## unsupported 2-cation-layer Hf0.5Zr0.5O2 (110) slab cleaved from the tetragonal P42/nmc phase, indexed on a 3.6 × 3.6 × 5.2 Å cell, Hf and Zr in alternate planes, in-plane lattice relaxed, with areas as cut, bare, held to its symmetry
r2SCAN+rVV10 results
remark: not checked against measurements; the film left that phase as it relaxed, and what it became depends on the search
mean bond length of O bound to 2 cations (at the surface): 2.05 Å
mean Bader charge of O bound to 2 cations (at the surface): -1.25 e

## freestanding HfO2 membrane with (-111) faces and 5 cation layers, derived from the monoclinic P21/c polymorph, at -3% biaxial strain, bare
r2SCAN+rVV10 results
remark: not checked against measurements
mean bond length of O bound to 2 cations (at the surface): 1.96 Å
mean Bader charge of O bound to 2 cations (at the surface): -1.21 e
mean bond length of O bound to 3 cations (at the surface): 2.10 Å
mean Bader charge of O bound to 3 cations (at the surface): -1.32 e
mean bond length of O bound to 4 cations (at the surface): 2.16 Å
mean Bader charge of O bound to 4 cations (at the surface): -1.35 e

## a free-standing (100) film of 3 cation layers cut from tetragonal (P42/nmc) ZrO2, indexed on a 3.6 × 3.6 × 5.2 Å cell, bare
r2SCAN+rVV10 results
remark: not checked against measurements; the film left that phase as it relaxed, and what it became depends on the search
mean bond length of O bound to 2 cations (at the face with the higher vacuum level): 1.97 Å
mean Bader charge of O bound to 2 cations (at the face with the higher vacuum level): -1.24 e
mean bond length of O bound to 3 cations (at the face with the higher vacuum level): 2.14 Å
mean Bader charge of O bound to 3 cations (at the face with the higher vacuum level): -1.34 e

## a free-standing (101) film of 7 cation layers cut from rutile (P42/mnm) TiO2, bare
r2SCAN+rVV10 results
remark: not checked against measurements
mean bond length of O bound to 2 cations (at the surface): 1.84 Å
mean Bader charge of O bound to 2 cations (at the surface): -1.10 e
mean bond length of O bound to 3 cations (at the surface): 2.01 Å
mean Bader charge of O bound to 3 cations (at the surface): -1.22 e

## free-standing θ-Al2O3(010) slab (C2/m) with 3 cation layers, indexed on a 11.8 × 2.9 × 5.6 Å cell, bare
r2SCAN+rVV10 results
remark: not checked against measurements; the film left that phase as it relaxed, and what it became depends on the search
mean bond length of O bound to 2 cations (at the surface): 1.71 Å
mean Bader charge of O bound to 2 cations (at the surface): -1.63 e
mean bond length of O bound to 3 cations (at the surface): 1.85 Å
mean Bader charge of O bound to 3 cations (at the surface): -1.68 e

## unsupported ultrathin film of rutile-phase SnO2 (P42/mnm) consisting of 6 cation planes parallel to (101), at +2% biaxial strain, bare
r2SCAN+rVV10 results
remark: not checked against measurements
mean bond length of O bound to 2 cations (at the surface): 2.00 Å
mean Bader charge of O bound to 2 cations (at the surface): -1.19 e
mean bond length of O bound to 3 cations (at the surface): 2.15 Å
mean Bader charge of O bound to 3 cations (at the surface): -1.25 e

## Pbcn GeO2 (100) slab model (α-PbO2 prototype, 5 cation layers, no substrate), indexed on a 4.3 × 5.3 × 4.8 Å cell, bare
r2SCAN+rVV10 results
remark: not checked against measurements
mean bond length of O bound to 2 cations (at the surface): 1.79 Å
mean Bader charge of O bound to 2 cations (at the surface): -1.16 e
mean bond length of O bound to 3 cations (at the surface): 1.89 Å
mean Bader charge of O bound to 3 cations (at the surface): -1.29 e

## free-standing (10-10) film of 4 cation layers cut from hexagonal (P-3m1) La2O3, indexed on a 3.9 × 3.9 × 6.1 Å cell, bare
r2SCAN+rVV10 results
remark: not checked against measurements; it may have no barrier to the lower form; only metastable
mean bond length of O bound to 2 cations (at the face with the higher vacuum level): 2.22 Å
mean Bader charge of O bound to 2 cations (at the face with the higher vacuum level): -1.35 e
mean bond length of O bound to 4 cations (at the face with the higher vacuum level): 2.47 Å
mean Bader charge of O bound to 4 cations (at the face with the higher vacuum level): -1.39 e